With binary-encounter-Bethe (BEB) theory on Hartree-Fock orbitals with an ωB97M-V threshold, we obtain for gaseous YMeCl2 (name: dichloro(methyl)yttrium) (remark: not checked against measurements; Hartree-Fock's electronic state may differ from DFT's) an electron-impact total ionization cross section (TICS) at 10 eV of 0.0605 Å², an electron-impact total ionization cross section (TICS) at 12 eV of 0.376 Å², an electron-impact total ionization cross section (TICS) at 15 eV of 2.19 Å², an electron-impact total ionization cross section (TICS) at 20 eV of 5.70 Å², an electron-impact total ionization cross section (TICS) at 30 eV of 9.87 Å² and an electron-impact total ionization cross section (TICS) at 50 eV of 13.1 Å².